DFT results

Calculations on KTaF6 (Fm-3m) with DFT-PBEsol yield a K_0 of 17 GPa.
Calculations on BaSi (Pnma) with vdW-DF-cx yield a D(E) averaged from about 0.4 eV below to about 0.4 eV above E_F of 0.430 states/eV per atom.
With MS1, we obtain for tetragonal Cr2NiPdPt4 (I4/mmm) (remark: doubtful: it includes the strain energy of another functional's geometry) a formation energy of -0.29 eV atom⁻¹.
Calculations on HgZn3Se2Te2 (R3m) with PET-OMat-S (machine-learned potential) yield a formation energy of -0.44 eV atom⁻¹.